With DFT (LDA), we obtain for the (111) surface of D022 TaPd3 in I4/mmm an electron work function of 4.88 eV.
Calculations on the (312) surface of Hf2Al in I4/mcm with DFT-PBEsol yield an electron work function of 4.08 eV.
With r²SCAN+rVV10, we obtain for a Zr3Si2(201) slab in P4/mbm an electron work function of 4.02 eV.
With r²SCAN+D4, we obtain for a Bi2TeSe6(40-1) slab in C2/m an electron work function of 5.17 eV.